First-principles data

Task: estimate the r²SCAN result for La$_2$AgAuO$_6$ [#6].
Answer: average distance d$_{avg}$ from Au to the 4 nearest atoms 1.992 Å and average distance d$_{avg}$ from Ag to the 4 nearest atoms 2.001 Å

Q: What does HSE give for Sr2Y2AgAuSe6 [Amm2]?
A: The average distance d$_{avg}$ from Au to the 4 nearest atoms is 2.621 Å.

Task: estimate the r²SCAN result for AuSn$_2$Bi$_3$ [#9].
Answer: average distance d$_{avg}$ from Au to the 4 nearest atoms 2.778 Å